Simulation summary

Bi2Sb2SeTe5, As substituting for Te (next to 1 Bi and 2 Sb) in a sheet, 10% As; DFT-r2SCAN; vacuum work function 5.35 eV
orthorhombic CaF2 (010), 5.5-Å-thick slab; PBE+D3(BJ) (remark: doubtful: it includes the strain energy of another functional's geometry); specific surface energy 0.72 J m-2 [measured: CaF2 (Fm-3m): surface energy 0.45 J/m² (experimental)]
PbSi2 (P3m1, #156); PET-OMat-S (machine-learned potential); average volume per atom 27.0 Å3/atom
PbTiO3 (Pmm2, #25), N-for-O substitution (NO) (site 1 of 3), +0.75% biaxial strain in the (100) plane, 1/18 doping; DFT-PBEsol; calculated max. energy gap near E_F 1.437 eV; calculated HOMO-LUMO energy gap ΔE_HL 0.000 eV